Calculated properties

1. YRhZnSi (Cmcm): r2SCAN density 6.55 g/cm³, energy above competing phases 176 meV/atom, cohesive energy 4.67 eV/atom, states at Fermi level 0.54 per eV per atom
2. V3GeH (P42/mmc): r2SCAN density 6.77 g/cm³, energy above competing phases -23 meV/atom, cohesive energy 4.43 eV/atom, states at Fermi level 0.27 per eV per atom
3. Ba5Ti2Tc2O13 (Cmcm): r2SCAN density 6.51 g/cm³, energy above competing phases 0 meV/atom, cohesive energy 6.06 eV/atom
4. Cd<sub>4</sub>Sb<sub>2</sub>O<sub>9</sub> (P-3c1): r2SCAN density 7.09 g/cm³, energy above competing phases 28 meV/atom, cohesive energy 3.77 eV/atom
5. NbAsS<sub>5</sub> (P1): r2SCAN+rVV10 density 3.49 g/cm³, energy above competing phases 47 meV/atom, cohesive energy 4.17 eV/atom
6. Pd5Ag2Si3 (Pnma): r2SCAN density 9.15 g/cm³, energy above competing phases 75 meV/atom, cohesive energy 4.46 eV/atom, states at Fermi level 0.29 per eV per atom
7. CsCuFe<sub>2</sub>Se<sub>4</sub> (P2): r2SCAN density 4.35 g/cm³, cohesive energy 3.67 eV/atom
8. MnNiCu<sub>2</sub>Al<sub>2</sub> (P4/mmm): r2SCAN density 6.48 g/cm³, cohesive energy 4.15 eV/atom, states at Fermi level 0.322 per eV per atom
9. KSr<sub>3</sub>RuO<sub>6</sub> (R-3c): r2SCAN density 5.08 g/cm³, energy above competing phases -21 meV/atom, cohesive energy 5.04 eV/atom
10. PdIn<sub>2</sub>SiSe<sub>6</sub> (P-1): r2SCAN+rVV10 density 5.50 g/cm³, energy above competing phases 67 meV/atom, cohesive energy 3.57 eV/atom
11. FePdSb<sub>2</sub> (P-3m1): r2SCAN+rVV10 density 8.55 g/cm³, energy above competing phases 119 meV/atom, cohesive energy 3.89 eV/atom, states at Fermi level 0.57 per eV per atom
12. MgV<sub>4</sub>Pd<sub>2</sub> (I4/mmm): r2SCAN+rVV10 density 7.32 g/cm³, energy above competing phases 12 meV/atom, cohesive energy 4.64 eV/atom, states at Fermi level 0.60 per eV per atom
13. CoTa2S6 (P-1): r2SCAN+rVV10 density 5.79 g/cm³, energy above competing phases 55 meV/atom, cohesive energy 5.38 eV/atom, states at Fermi level 0.07 per eV per atom
14. MgCoSb<sub>2</sub> (P3): r2SCAN+rVV10 density 6.06 g/cm³, energy above competing phases 113 meV/atom, cohesive energy 3.26 eV/atom, states at Fermi level 0.36 per eV per atom
15. SrZr2VN5 (Cmc21): r2SCAN density 5.27 g/cm³, energy above competing phases 97 meV/atom, cohesive energy 6.09 eV/atom
16. Rb<sub>3</sub>Cu<sub>2</sub>Br<sub>3</sub>Cl<sub>6</sub> (R-3c): r2SCAN density 3.50 g/cm³, energy above competing phases 87 meV/atom, cohesive energy 2.76 eV/atom
17. CuGeC (P3): r2SCAN density 5.53 g/cm³, energy above competing phases 68 meV/atom
18. Ba<sub>5</sub>Ti<sub>8</sub>ReO<sub>23</sub> (P1): r2SCAN+U density 5.93 g/cm³, energy above competing phases 46 meV/atom
19. Ti<sub>2</sub>MoAs<sub>5</sub> (Cm): r2SCAN+rVV10 density 6.80 g/cm³, energy above competing phases 41 meV/atom, cohesive energy 4.52 eV/atom, states at Fermi level 0.26 per eV per atom
20. TbY7H16 (Fm-3m): r2SCAN density 4.70 g/cm³, energy above competing phases 0 meV/atom, states at Fermi level 0.21 per eV per atom
21. tetragonal Mn2YSi2C (No. 123): r2SCAN density 5.37 g/cm³, energy above competing phases 68 meV/atom, cohesive energy 5.05 eV/atom, states at Fermi level 0.33 per eV per atom
22. Ca<sub>3</sub>LaFe<sub>4</sub>Sn<sub>12</sub> (Pm-3n): r2SCAN density 6.88 g/cm³, cohesive energy 3.61 eV/atom, states at Fermi level 0.49 per eV per atom
23. Ni5Fe6TiO16 (P2/m): r2SCAN density 5.41 g/cm³, energy above competing phases -3 meV/atom, cohesive energy 5.33 eV/atom
24. Cu<sub>2</sub>Au<sub>5</sub>Al (Pbam): r2SCAN density 15.11 g/cm³, energy above competing phases 11 meV/atom, cohesive energy 3.71 eV/atom, states at Fermi level 0.28 per eV per atom